DFT (r2SCAN) gives substitutional Ga on the In site (Ga_In) in Ti5In2N3 (No. 166) (1 of 8 replaced) a unit-cell edge length a of 3.051 Å, a c-axis length of 49.09 Å, a mean dopant–neighbour distance over the 12 closest atoms of 2.984 Å and a relative change in mean atomic volume of -1.026 %.
DFT (r2SCAN) predicts that Ge substituting for In in ZnIn2 (Fm-3m) (1 in 16) (remark: doubtful) has an energy of substitution of 0.58 eV.